According to r2SCAN, ordered Hf0.25Zr0.75Zn (P4/mmm, tetragonal) has a C11 of 156 GPa, a C12 of 98.3 GPa, a C13 of 98.6 GPa, a C33 of 156 GPa, a C44 of 81.1 GPa and a C66 of 80.9 GPa. According to r2SCAN, NiMn2N2 (I4/mmm) has a Ni-site V_zz of 1.98 ×10²¹ V/m², a (V_xx − V_yy)/V_zz at the Ni site of 0.77, a magnitude of e²qQ/h at the Ni site of 7.74 MHz, a maximum nickel nuclear quadrupole resonance (NQR) frequency of 4.23 MHz, a Mn-site V_zz of 1.83 ×10²¹ V/m² and a (V_xx − V_yy)/V_zz at the Mn site of 0.15. At the r2SCAN level, La2CuRhO6 (P2_1/m, monoclinic) shows a calculated E_g of 0.0 eV. According to r2SCAN, ScNbGe (P4/nmm, tetragonal) has a density of electronic states at ε_F of 0.45 per eV per atom. According to r2SCAN, Pd3Cd2In2 (R-3m) has an Im ε_inter at ħω = 3 eV of 7.4 and an Im ε_inter at ħω = 5 eV of 5.4. According to r2SCAN, B2 ScAg has an Im ε_inter at ħω = 3 eV of 8.0 and an Im ε_inter at ħω = 5 eV of 5.4. According to r2SCAN, La2ZnSi3 (P-6m2, hexagonal) has a La-site V_zz of 1.26 ×10²¹ V/m², a (V_xx − V_yy)/V_zz at the La site of 0.00, a magnitude of e²qQ/h at the La site of 6.26 MHz, a maximum lanthanum nuclear quadrupole resonance (NQR) frequency of 1.34 MHz, a Zn-site V_zz of 5.30 ×10²¹ V/m² and a (V_xx − V_yy)/V_zz at the Zn site of 0.00. According to r2SCAN, Hf10CuSb5 (I422) has a heat of formation of -0.5 eV per atom. At the r2SCAN+rVV10 level, C10H5BrCl2N2 (P2_1, monoclinic) shows a mean net atomic charge of C from Bader analysis of 0.25 e, a mean net atomic charge of H from Bader analysis of 0.10 e, a mean net atomic charge of N from Bader analysis of -1.29 e, a mean net atomic charge of Br from Bader analysis of -0.01 e and a mean net atomic charge of Cl from Bader analysis of -0.22 e. According to r2SCAN, LiPt3B (P-62m, hexagonal) has an optical reflectivity R at 450 nm of 56 %, an optical reflectivity R at 550 nm of 54 %, an optical reflectivity R at 633 nm of 56 % and an optical reflectivity R at 650 nm of 57 %. According to r2SCAN, K4Pd(PO4)2 (C2/m) has a calculated E_g of 2.4 eV. According to r2SCAN+rVV10, Ba5Sn2Te2 (Cmce, orthorhombic) has a mean Ba Bader volume of 31.4 Å^3, a mean Sn Bader volume of 51.0 Å^3 and a mean Te Bader volume of 55.0 Å^3.